TaSi2 [No. 180], point defect Mg_Si
functional: PBEsol on r2SCAN geometries
remark: not checked against measurements
solution energy (against bulk Mg and bulk Si): 1.50 eV

Rh [No. 225], point defect Ag_Rh
functional: PBEsol on r2SCAN geometries
remark: not checked against measurements
solution energy (against bulk Ag): 1.10 eV

excess Sr atom dissolved in methylated organosilicate (SiCOH), one –CH3 per Si, charge 0 e, most stable site in each amorphous cell, cell-averaged
functional: PBEsol on r2SCAN geometries
remark: not checked against measurements; the glass is a bond-switching model
solution energy (against bulk Sr): 0.05 eV
solution energy (against a free Sr atom): -1.76 eV

an extra Y atom in amorphous Ru50Ta50, relaxed from the largest voids, mean over sites
functional: r²SCAN
remark: not checked against measurements; a learned potential made the glass
solution energy (against bulk Y): 0.98 eV
solution energy at the easiest hop's saddle (against bulk Y): 2.99 eV

an extra Ni atom in amorphous CaMgSi2O6, charge +1, Fermi level at mid-gap, mean over cells' lowest sites
functional: PBEsol on r2SCAN geometries
remark: not checked against measurements; a learned potential made the glass
solution energy (against bulk Ni): 1.90 eV
solution energy (against a free Ni atom): -3.56 eV

a-HfSiO4, one Ne atom, lowest-energy site in one cell, centered 2.74 Å from the nearest atom of the pristine glass, shortest contact Ne–O 2.75 Å
functional: r2SCAN on r2SCAN+rVV10 geometries
remark: not checked against measurements; a learned potential made the glass
solution energy (from the free gas, negative if bound): -0.03 eV

a-SiC:H with 42 at.% H (modeled as Si40C44H60), one Ne atom, lowest-energy site in one cell, centered 2.41 Å from the nearest atom of the pristine glass, shortest contact Ne–H 2.45 Å
functional: r2SCAN on r2SCAN+rVV10 geometries
remark: not checked against measurements; the glass is a bond-switching model
solution energy (from the free gas, negative if bound): -0.04 eV

RuAl [No. 221], point defect Pd_Al
functional: RPBE on r2SCAN geometries
remark: not checked against measurements
solution energy (against bulk Pd and bulk Al): 2.18 eV

NiAl [No. 221], O trapped at a vacancy of Ni, O coordination: 4 Al + 1 Ni, vacancy E_f included, O ref.: H2O with H2 evolved, Ni ref.: pure element
functional: r²SCAN
remark: not checked against measurements
solution energy (without zero-point energy): 1.53 eV
solution energy (with zero-point energy): 1.29 eV

TiN [No. 225], point defect Pd_Ti
functional: optB86b-vdW on r2SCAN geometries
remark: not checked against measurements
solution energy (against bulk Pd and bulk Ti): 6.24 eV

Mo3Al [No. 223], point defect Cl_i, most favorable position, Cl surrounded by 3 Mo and 2 Al atoms, with respect to Cl in gaseous Cl2
functional: r2SCAN+rVV10 on rescaled r2SCAN geometries
remark: not checked against measurements
solution energy (without zero-point energy): 6.29 eV
solution energy (with zero-point energy from r2SCAN): 6.34 eV

TiAl3 [I4/mmm], Na on Al's site, the lowest of the inequivalent sites
functional: optB86b-vdW on r2SCAN geometries
remark: not checked against measurements
solution energy (against bulk Na and bulk Al): 2.50 eV